| compound | space group | method | shear sound speed (polycrystalline) [km s⁻¹] | θD from the mean sound velocity [K] |
|---|---|---|---|---|
| Co2FeGa | #123 | HSE06 | 3.305 | 473.8 |
| Cd2S3SeSn | #8 | PET-OMat-S (machine-learned potential) | 1.742 | 189.0 |
| SrSe3 | Pc | r2SCAN | 1.661 | 180.1 |
| Bi3La3SeTe2Y3 | #8 | PET-MAD-S 1.6 (machine-learned potential) | 1.929 | 201.7 |
| GaV | #65 | LDA | 2.902 | 410.3 |
| C2Sc3Y | #166 | HSE12s | 3.829 | 473.9 |
| Ca4Cd4SiGe3 | I4mm | PBEsol | 2.551 | 296.8 |
| Al6AsP5 | #156 | PBEsol | 4.140 | 498.1 |
| FeGa3IrTi3 | #174 | SevenNet-l3i5 (machine-learned potential) | 1.724 | 236.3 |
| CuAgZnGeS4 | I-4 | PET-MAD-S 1.6 (machine-learned potential) | 2.312 | 285.0 |
| Ti6Au4InPb | I4/mmm | MACE-MPA-0 (machine-learned potential) | 1.941 | 246.8 |
| Ga6Hf3Ni2Zr | #160 | SevenNet-0 (machine-learned potential) | 2.262 | 299.8 |
| Ba4Pt4Zn3Cd | Imm2 | PET-MAD-S 1.6 (machine-learned potential) | 1.483 | 166.3 |
| Co3MnNi3Pt3W2 | #2 | MACE-MPA-0 (machine-learned potential) | 2.850 | 401.4 |
| MgCdZnSe3 | Imm2 | PBEsol | 1.953 | 222.2 |
| GePt3Si2Zr3 | #44 | PBEsol | 2.628 | 329.4 |